According to r²SCAN, ordered TaW₀.₅Mo₀.₅P₂(112̄0) surface (P6̄m2, No. 187) (4.9 Å film) has a work function of 4.58 eV.
According to PBEsol, ordered PbCdS₁.₅Te₀.₅(010) surface (Cm, No. 8) (4.1 Å film) has an electron affinity of 3.03 eV.
At the PBEsol+SOC level, a (001) thin film of CeTeCl (about 8 Å thick) shows a density of states within about 0.2 eV of the Fermi level of 2.625 states/eV per atom, a largest spin moment on one atom of 0.927 μB and a largest orbital moment on one atom, in size of 1.039 μB.
According to PBEsol, the (010) surface of ScBi2AlO6 (P21/c) (5.6 Å film) has a surface energy of 0.86 J/m².